DFT results

With transition-state theory on r²SCAN+rVV10 (no better than guessing on published processes), we obtain for the initial uptake of HfCl4 with no inhibitor on bare Cu(111) versus aminated monoclinic HfO2(001), with 3.8 bridging NH2 and 3.8 bridging OH per nm² (precursor gas at 10 Pa) (remark: this method missed its lab check on sticking probabilities; first steps on ideal surfaces, not a film's selectivity; the limits are for a further step that takes 1 s or no time; the slab has a lower form; this approach missed its lab check on selectivity; uptake on nitrided HfO2 may be too high) a lower limit of log10 of the uptake rate on Cu(111) over that on nitrided HfO2 (150 °C) of -3.0, a lower limit of log10 of the uptake rate on Cu(111) over that on nitrided HfO2 (250 °C) of -5.5, a lower limit of log10 of the uptake rate on Cu(111) over that on nitrided HfO2 (350 °C) of -7.2, a upper limit of log10 of the uptake rate on Cu(111) over that on nitrided HfO2 (150 °C) of 0.0, a upper limit of log10 of the uptake rate on Cu(111) over that on nitrided HfO2 (250 °C) of 0.0 and a upper limit of log10 of the uptake rate on Cu(111) over that on nitrided HfO2 (350 °C) of 0.0.

With transition-state theory on rev-vdW-DF2//r²SCAN+rVV10, we obtain for methoxo(methyl)bis(methylcyclopentadienyl)hafnium adsorbed on non-crystalline HfO<sub>2</sub> with an areal fluorine density of 6.7 atoms nm⁻² (1.19 nm² surface unit cell, gas-phase pressure of 10 Pa) (remark: not checked against measurements; one patch of a glass that a learned potential made; the slab has a lower form) a log10 of the equilibrium fractional coverage by the intact molecule at 250 °C, ignoring reactions of -2.5.

Calculations on the reaction C4H3S* + H2 → thiophene + H* at a full inhibitor layer of thiophene (bound by thiophene → C4H3S* + ½ H2; 4.7 per nm²) on clean Cu(111) (1.48 nm² surface unit cell, gas-phase pressure of 10 Pa) with transition-state theory on optB88-vdW//r²SCAN+rVV10 (remark: r2SCAN+rVV10 missed its lab check on layers' densities and losses) yield an Arrhenius parameter E<sub>a</sub> for the rate constant from the adsorbed state at 250 °C of 1.15 eV, a log10(k/s⁻¹) from the adsorbed state at 250 °C of -1.3, a log10 of the reverse rate constant in s⁻¹ at 250 °C of -4.8, an Arrhenius desorption energy E<sub>des</sub> of the gaseous product, T = 250 °C of 0.66 eV, a log10 of the desorption rate constant of the gaseous product in s⁻¹ at 250 °C of 9.3 and a log10 of the fraction of impinging molecules that react at 250 °C of -13.7.

With transition-state theory on r²SCAN+rVV10, we obtain for trichloro(cyclopentadienyl)hafnium adsorbed on a full inhibitor layer of butanethiol (bound by BuSH → C4H9S* + ½ H2; 6.1 per nm²) on clean W(110) (1.48 nm² surface unit cell, gas-phase pressure of 10 Pa) (remark: not checked against measurements; with estimated vibrations) a log10 of the equilibrium fractional coverage by the intact molecule at 250 °C, ignoring reactions of -11.7.

With optB88-vdW//r²SCAN+rVV10, we obtain for the reaction N-H* + HfCl4 → N-HfCl3* + HCl at a full inhibitor layer of pinacolborane (bound by HBpin + H* → BC6H12O2* + H2; 1.7 per nm²) on amorphous Si<sub>3</sub>N<sub>4</sub> with 4.3 NH<sub>2</sub> and 4.3 NH per 100 Å² of surface (cell footprint 1.16 nm²) (remark: not checked against measurements; an unconfirmed saddle; its edge-sharing tetrahedra may be unusually reactive; one patch of a glass that a learned potential made; the slab has a lower form) a transition-state level, with the zero of energy at the separated reactants of -0.41 eV, an energy barrier with respect to the adsorbed state of 1.21 eV and a transition-state energy difference between the inhibited and uninhibited surfaces (inhibited − uninhibited, each at its best site) of 0.81 eV.

With r²SCAN+rVV10, we obtain for tricarbonyl(trimethylenemethane)ruthenium adsorbed on TiN(111) fully covered by NH groups sitting where the next N atoms would be (cell footprint 0.93 nm²) a closest-contact distance r<sub>min</sub> from adsorbate H to surface H of 2.03 angstrom and a net charge of the adsorbed molecule by Bader charge analysis of -0.02 e.

Calculations on MoO2Cl2 adsorbed on a full inhibitor layer of (dimethylamino)trimethylsilane (bound by SiMe3(NMe2) → SiC5H14N* + ½ H2; 1.9 per nm²) on bare Ir(111) (1.59 nm² cell) with r²SCAN+rVV10 (remark: not checked against measurements) yield an adsorption energy of the intact molecule, negative when bound of -1.01 eV.

Calculations on MoCl5 adsorbed on a full inhibitor layer of octylphosphonic acid (bound by OctPO3H2 → OctPO3H2*; 4.5 per nm²), less one molecule per cell, on amorphous Al<sub>2</sub>O<sub>3</sub> surface with an OH density of 7.2 nm⁻² (cell footprint 1.11 nm²) with transition-state theory on r²SCAN+rVV10 (remark: not checked against measurements; one patch of a glass that a learned potential made; the reference layer relaxed to a lower form; the slab has a lower form; with estimated vibrations) yield an Arrhenius activation energy for molecular desorption (400 °C) of 0.92 eV, a base-10 logarithm of the Arrhenius A factor for non-dissociative desorption in s⁻¹ at 400 °C of 16.5, a log10 k<sub>des</sub> (k<sub>des</sub> in s⁻¹) for desorption of the intact molecule at 250 °C of 7.7, a log10 k<sub>des</sub> (k<sub>des</sub> in s⁻¹) for desorption of the intact molecule at 400 °C of 9.7 and a log10 k<sub>des</sub> (k<sub>des</sub> in s⁻¹) for desorption of the intact molecule at 550 °C of 10.9.

Calculations on the reaction O-H* + TiI4 → O-TiI3* + HI at a full inhibitor layer of (dimethylamino)trimethylsilane (bound by SiMe3(NMe2) + H* → SiC3H9* + C2H7N; 2.8 per nm²) on amorphous SiO<sub>2</sub> surface with an OH density of 4.1 nm⁻² (cell footprint 1.45 nm²) with r²SCAN+rVV10 (remark: not checked against measurements; one patch of a glass that a learned potential made; the slab has a lower form) yield a transition-state level, with the zero of energy at the separated reactants of 1.96 eV, an energy barrier with respect to the adsorbed state of 2.43 eV, a transition-state energy difference between the inhibited and uninhibited surfaces (inhibited − uninhibited, each at its best site) of 2.31 eV, a final-state energy with products adsorbed, relative to reactants at infinite separation of 1.51 eV and an overall energy change of reaction from isolated reactants to isolated products of 1.48 eV.

Calculations on H2 adsorbed on amorphous Ta2O5 with 4.7 OH per nm², carrying the product of O-H* + Mo(NMe2)4 → O-Mo(NMe2)3* + HNMe2 (with further changes of bonds) (cell footprint 1.27 nm²) with optB88-vdW//r²SCAN+rVV10 (remark: not checked against measurements; one patch of a glass that a learned potential made; the precursor's own reaction is doubtful; the slab has a lower form) yield an adsorption energy of the intact molecule, negative when bound of -0.18 eV.

Calculations on the reaction N-H* + MoO2Cl2 → N-MoO2Cl* + HCl on (NH<sub>2</sub> + H)/Si(100)-(2×1) (1 NH<sub>2</sub> and 1 H per dimer, all NH<sub>2</sub> on the same side of the row) (cell footprint 1.18 nm²) with optB88-vdW//r²SCAN+rVV10 (remark: not checked against measurements; the adsorbed by-product has given its proton to another atom) yield a final-state energy with products adsorbed, relative to reactants at infinite separation of -0.96 eV and a byproduct desorption energy, E<sub>des</sub> of 0.87 eV.

Calculations on (1,3-cyclohexadiene)(methylcyclopentadienyl)iridium adsorbed on clean Ru(0001) (cell footprint 1.01 nm²) with transition-state theory on optB88-vdW//r²SCAN+rVV10 (remark: not checked against measurements; crowded by its periodic images; the adsorbed molecule has a nearly broken bond) yield an Arrhenius activation energy for molecular desorption (250 °C) of 3.11 eV, a log10 k<sub>des</sub> (k<sub>des</sub> in s⁻¹) for desorption of the intact molecule at 150 °C of -17.5, a log10 k<sub>des</sub> (k<sub>des</sub> in s⁻¹) for desorption of the intact molecule at 250 °C of -10.4, a log10 k<sub>des</sub> (k<sub>des</sub> in s⁻¹) for desorption of the intact molecule at 350 °C of -5.6 and a log10 k<sub>des</sub> (k<sub>des</sub> in s⁻¹) for desorption of the intact molecule at 450 °C of -2.2.

With r²SCAN+rVV10, we obtain for the reaction Hf(NMe2)4 → C8H23HfN4* + H* (by C-H scission; Hf(NMe2)4 = tetrakis(dimethylamido)hafnium) on bare Rh(111) (0.99 nm² cell) (remark: crowded by its periodic images; r2SCAN+rVV10's magnetism here may be an artefact) a Bader net atomic charge of the reacting Rh at the saddle point of 0.02 e, a Bader net atomic charge of the reacting C at the saddle point of 0.26 e and a Bader net atomic charge of the reacting H at the saddle point of 0.02 e.

With transition-state theory on r²SCAN+rVV10, we obtain for the reaction O-H* + HfCl4 → O-HfCl3* + HCl at a full inhibitor layer of 3-hexyne (bound by hexyne + H* → C6H11*; 2.7 per nm²) on a-WO<sub>3</sub> with 4.1 OH/nm² (W native oxide model) (1.46 nm² surface unit cell, gas-phase pressure of 10 Pa) (remark: not checked against measurements; from a constrained structure, not a true saddle; one patch of a glass that a learned potential made; the products lie above the transition state; the separated products may be too high; with estimated vibrations) a log10 of the net rate per site in s⁻¹ at 150 °C, ignoring competing reactions of -6.7, a log10 of the net rate per site in s⁻¹ at 250 °C, ignoring competing reactions of -5.4 and a log10 of the net rate per site in s⁻¹ at 350 °C, ignoring competing reactions of -4.6.

With optB88-vdW//r²SCAN+rVV10, we obtain for MoF6 adsorbed on a full inhibitor layer of ethanol (bound by EtOH → C2H5O* + ½ H2; 5.9 per nm²) on clean Mo(110) (cell footprint 1.54 nm²) (remark: not checked against measurements; the adsorbed precursor is ionized, so this holds only at about one per cell) an adsorption energy of the intact molecule, negative when bound of -2.25 eV.

Calculations on ethanol adsorbed on bare cubic TaN(100), distorted (cell footprint 1.54 nm²) with r²SCAN+rVV10 (remark: a structure isn't fully relaxed; the ideal slab's distortion is peculiar to this cell) yield a supercell dipole moment change due to adsorption, positive when the positive end points to the vacuum of 0.40 e Å, a work function change upon adsorption of -0.46 eV, a ΔZPE for adsorption of 0.04 eV and a harmonic adsorption entropy at 250 °C and 1 bar of -166 J/(mol K).